Within Stillinger-Weber (force field), Hg6S2SeTe3 (Cm) (under biaxial strain of +1% in the (001) plane) is found to have a mean atomic volume of 29.9 Å³ per atom.

Within MS2, HfZrTi2O8 (Cmm2) (ε = +1% along [100], all other strain components zero) (remark: doubtful: the result may have an error that comes from the set-up or the analysis) is found to have an electron band mass of 1.33 m₀.

HgPtAs (P4/nmm) (1.5 GPa) was studied in r2SCAN, where its mean atomic volume equals 18.7 Å³ per atom.

Within PBEsol, Si7C (P-43m) is found to have a Poisson's ratio (Hill) of 0.238, an estimated Vickers hardness (empirical correlation) of 10.58 GPa, a polycrystalline longitudinal sound velocity of 8.991 km s⁻¹, a S-wave velocity of the polycrystalline material of 5.274 km s⁻¹ and a ΘD (elastic) of 674.4 K.

Ba2SrTi3O9 (Cmmm) (+1% biaxial strain in the (001) plane) was studied in PBEsol, where its elastic strain energy equals 2.463 meV atom⁻¹ and its mean in-plane normal stress in the tension-positive convention equals 3.444 GPa.

CoV2RuO6 (R3) was studied in PET-OMat-S (machine-learned potential) (remark: without LO-TO splitting), where its top zone-centre optical mode equals 561 cm⁻¹.

Within PET-OMat-S (machine-learned potential), GaAlSb2 (P3m1) is found to have a mean atomic volume of 30.1 Å³ per atom.

KYNb2O6 (P4/mmm) was studied in TPSS (remark: doubtful: it includes the strain energy of another functional's geometry), where its formation enthalpy equals -2.68 eV per atom.